At the r2SCAN-D4//ωB97X-D3(BJ) level, the exit-channel complex of the gas-phase TiI4 + Al(CH3)3 → Ti(CH3)I3 + Al(CH3)2I ligand exchange (singlet state) (remark: not checked against measurements) shows an enthalpy at 298 K relative to the separated reactants of -33.5 kJ/mol.
According to r2SCAN, S on Ge's site next to interstitial O in diamond-cubic Ge in Fd-3m (at the measured lattice, charge 0, atom: S with 3 Ge at 2.32 to 2.41 Å and 1 O at 2.91 Å, part of the defect) has a Bader charge of S (ground state) of -0.81 e.
According to ωB97M-V/SMD//B3LYP-D4 with 12 explicit outer waters plus a DLPNO-CCSD(T) correction found without them, the complexation equilibrium [Cu(H<sub>2</sub>O)<sub>4</sub>]⁺ + C<sub>3</sub>H<sub>3</sub>N<sub>2</sub>⁻ ⇄ [Cu(C<sub>3</sub>H<sub>4</sub>N<sub>2</sub>)(OH)] + 3 H<sub>2</sub>O in water (ligand, in any protonation state: pyrazole) (remark: the same calculation in ωB97M-V/SMD missed its lab check; the method's mean absolute error on like measurements is 2.3 log units) has a log10 of the binding constant at 25 °C of 14.9.
According to r2SCAN+rVV10//rev-vdW-DF2, SiHBr<sub>3</sub>* → SiHBr<sub>2</sub>* + Br* on the Si-terminated tetragonal WSi<sub>2</sub>(112) surface (remark: the same calculation in rev-vdW-DF2 missed its lab check) has an activation barrier from the adsorbed reactant of 0.41 eV and an energy of the transition state relative to the gas-phase reactant of -0.11 eV.
At the HSE06 (partly with r2SCAN force constants) + T-matrix and Boltzmann transport level, Cu on the Si site in 3C-carborundum (neutral, 3 unpaired electrons, 1e20 defects/cm³) (remark: the same calculation in r2SCAN missed its lab check; leaves out scattering by the defect's spin or reorientation; may not be converged in the phonon mesh; from a small supercell, whose images affect the defect strongly) shows a lattice thermal conductivity at 300 K (free paths limited by boundaries to 20 nm) of 30.3 W/(m K), a lattice thermal conductivity at 300 K (free paths limited by boundaries to 100 nm) of 65.5 W/(m K) and a lattice thermal conductivity at 300 K (free paths limited by boundaries to 1000 nm) of 110 W/(m K).
According to ωB97M-V/C-PCM//B3LYP-D4 with no outer waters, the aqueous equilibrium [Ir(NH3)5(H2O)]³⁺ + NH3 ⇌ [Ir(NH3)6]³⁺ + H2O (remark: the same calculation in ωB97M-V/SMD missed its lab check) has a log10 of the binding constant at 25 °C of 11.6.
At the r2SCAN+rVV10 level, an m-ZrO<sub>2</sub> (001) slab in vacuum (P21/c, 4 cation layers) (with 2 H2O taken up on each face per 27 Å² cell) (remark: not checked against measurements) shows an effective coordination number in cation layer 1 (counted from the surface, mean of both faces) of 6.6 and an effective coordination number in cation layer 2 (counted from the surface, mean of both faces) of 6.7.
According to RPBE on r2SCAN+rVV10 geometries, a tetragonal BaTiO<sub>3</sub>(001) thin film (space group P4mm) with vanadium (001) top and bottom electrodes shorted together (17 cation planes thick, ending in TiO2, bcc V strained to fit the film, abrupt single-domain model) (remark: the same calculation in HSE06 missed its lab check; the electrode is strained by up to 5.9%; carriers spilled into the film in r2SCAN+rVV10, so barriers and fields reflect a pinned band edge, not the interface) has an electron barrier (interface that the polarization points away from) of 0.01 eV, an electron barrier (interface that the polarization points toward) of -0.20 eV, a hole barrier (interface that the polarization points away from) of 1.89 eV and a hole barrier (interface that the polarization points toward) of 2.10 eV.